Calculated properties

orthorhombic B3Sb2P (Cmc2_1) / r2SCAN-L / alloy formation enthalpy from the P63mc parent compounds BP and BSb: 43.62 meV atom⁻¹